At the r2SCAN level, MgSeO4·3H2O [P213] shows a magnetic moment per atom of 0.00 μB per atom. At the r²SCAN+rVV10 level, Lu3TbBr6 [C2/m] (remark: 4f moments left out) shows a magnetic moment per atom of 0.00 μB per atom. At the r2SCAN level, Cu2NiN [P4/mmm] shows a magnetic moment per atom of 0.21 μB per atom. According to r²SCAN+rVV10, Ta2Te3 [C2/m] has a magnetic moment per atom of 0.00 μB per atom.